According to r2SCAN+SOC, Cd3 Se2 Te1(010) surface [Imm2, #44] (13.2-Å-thick slab) has a conduction band minimum below the vacuum level of 4.23 eV.
According to r2SCAN, Zr2NbAu [P4/mmm] has a DOS within ~0.4 eV of EF of 0.980 states/eV per atom.
At the MACE-MPA-0 (machine-learned potential) level, Hf3ZrTa2W2Si4 [Pm] shows a bulk modulus of 202 GPa.
According to HSE06, the (001) surface of K2Na2ThO4 [C2/m] (14.2 Å film) has a theoretical minimum direct band gap of 2.645 eV.